Calculated properties

vdW-DF2 predicts that triclinic C3H7PO2 in P-1, #2 (remark: doubtful: it includes the strain energy of another functional's geometry) has a formation energy of -0.37 eV per atom. GGA-PBEsol predicts that tetragonal Ca2ScPt7P3 in I-4m2, #119 has a formation energy of -1.08 eV per atom. rev-vdW-DF2 gives orthorhombic WTiMo2Te8 in Imm2, #44 a formation energy of -0.27 eV per atom. SevenNet-0 (machine-learned potential) predicts that BaCaTi2O6 in P4/mmm has a formation energy of -3.11 eV per atom. r²SCAN gives cubic Au2CoSn in Fm-3m, #225 (remark: not the ground state; doubtful) a formation energy of 0.21 eV per atom. rev-vdW-DF2 predicts that trigonal Hf2TaS2Se4 in P3m1, #156 has a formation energy of -1.26 eV per atom. PBEsol+D3(BJ) gives tetragonal ordered Cs0.5Na0.5Br in P4/nmm, #129 a formation energy of -2.05 eV per atom. SCAN+rVV10 predicts that NaBaAgSnS4 in I-4 has a formation energy of -1.18 eV per atom. r²SCAN+rVV10 predicts that Ba2FeZnN in P4/mmm (remark: not the ground state; doubtful) has a formation energy of -0.19 eV per atom. GGA-PBEsol predicts that orthorhombic RhCu5 in Amm2, #38 has a formation energy of 0.05 eV per atom. DFT-LDA gives trigonal Hf3CrSe8 in P-3m1, #164 (remark: doubtful: it includes the strain energy of another functional's geometry) a formation energy of -1.04 eV per atom. HSE gives tetragonal WMn2Zn in P4/mmm, #123 (remark: doubtful) a formation energy of 0.24 eV per atom. GGA-PBEsol gives monoclinic Sn2Hg3Se2Te3 in C2/m, #12 a formation energy of -0.19 eV per atom. rev-vdW-DF2 gives monoclinic HfVSe4 in P2_1/m, #11 (ferromagnetic) a formation energy of -0.99 eV per atom. SevenNet-l3i5 (machine-learned potential) predicts that Ga3AlAsSb3 in R3m has a formation energy of -0.18 eV per atom. r²SCAN predicts that tetragonal ordered PdS0.5Se0.5 in P-4m2, #115 has a formation energy of -0.41 eV per atom. HSE predicts that hexagonal TaNbGe in P-62m, #189 has a formation energy of -0.38 eV per atom. PET-OMat-S (machine-learned potential) predicts that BaSiS3 in C2/m has a formation energy of -1.34 eV per atom. r²SCAN predicts that cubic MgCo6GaC2 in Fm-3m, #225 (ferromagnetic) (remark: doubtful) has a formation energy of 0.01 eV per atom. HSE predicts that tetragonal ordered Ga0.2Al0.8P in I-4m2, #119 has a formation energy of -0.68 eV per atom. GGA-PBEsol predicts that hexagonal PuRu3B2 in P6/mmm, #191 has a formation energy of -0.47 eV per atom. r²SCAN+D3(BJ) predicts that orthorhombic Y5ScZn6 in Immm, #71 (remark: doubtful: it includes the strain energy of another functional's geometry) has a formation energy of -0.39 eV per atom. PET-OMat-S (machine-learned potential) predicts that tetragonal Ni9ZnSb2 in I4/mmm, #139 (I4/mmm ordering, 56% unlike pairs) has a formation energy of -0.15 eV per atom. r²SCAN gives In2Au4SbP in I4/mmm a formation energy of -0.02 eV per atom. MACE-MPA-0 (machine-learned potential) gives tetragonal AgCu4 in P4_2/m, #84 a formation energy of 0.07 eV per atom. GGA-PBEsol gives TiMoMn4 in F-43m a formation energy of -0.19 eV per atom. optPBE-vdW predicts that orthorhombic MgSc5Mn3Ni3 in Imm2, #44 (remark: doubtful: it includes the strain energy of another functional's geometry) has a formation energy of -0.12 eV per atom. r²SCAN+SOC predicts that Au4Cu4Ge in I4/mmm has a formation energy of 0.05 eV per atom. GGA-PBEsol gives tetragonal Sr4Zr3O10 in I4/mmm, #139 a formation energy of -3.30 eV per atom. r²SCAN gives trigonal RbFeO6I in P312, #149 (remark: doubtful: two programs disagree under PBEsol) a formation energy of -1.10 eV per atom. RPA@r²SCAN gives cubic KBaP in F-43m, #216 a formation energy of -0.83 eV per atom. r²SCAN+rVV10 gives monoclinic Mn2GeCl6 in C2/m, #12 a formation energy of -1.41 eV per atom.